DFT results

With PBE0-D3(BJ), we obtain for the gas-phase reaction InMe3(OH2) → InMe3 + H2O a In-O distance to the leaving ligand in the reactant of 2.491 Å, a total Wiberg-Mayer bond order to the leaving ligand of 0.21, a relaxed force constant of the bond that breaks of 32 N/m, a Bader charge on the leaving ligand in the reactant of 0.04 e and an electronic dissociation energy to unrelaxed fragments of 43 kJ/mol.
Calculations on the gas-phase reaction InCl2(hfac) → InCl2 + hfac (hfac: hexafluoroacetylacetonato) with PBE0-D3(BJ) yield a In-O distance to the leaving ligand in the reactant of 2.125 Å, a total Wiberg-Mayer bond order to the leaving ligand of 0.82, a Bader charge on the leaving ligand in the reactant of -0.68 e and an electronic dissociation energy to unrelaxed fragments of 404 kJ/mol.